First-principles data

compound; system; functional; remark; result
O vacancy with added NH near the interface of amorphous Al₂O₃ on amorphous InGaZnO₄; in the amorphous InGaZnO₄, 1.5 Å away from interface 1; HSE06; "one site in one model; shallow levels aren't counted; the passivant doesn't stay bonded at the defect; includes a wider rearrangement of the stack; a more oxidized form may be more stable"; stable charge with the Fermi level at the VBM of amorphous InGaZnO4 6 e
interstitial O atom in the vicinity of the a-HfO₂/a-InGaZnO₄ interface; 3.8 Å from interface 1 on the amorphous HfO₂ side, 3 Hf neighbours at q = +2, 1 Ga, 2 Hf and 1 In neighbours at q = -2; HSE06; "one site in one model; shallow levels aren't counted; a charge that is stable in HSE06 wasn't tried in r2SCAN; the defect moves or rebonds away from this site; its depth differs with its charge"; "stable charge with the Fermi level at the VBM of amorphous InGaZnO4 2 e; stable charge with the Fermi level at the CBM of amorphous InGaZnO4 -2 e"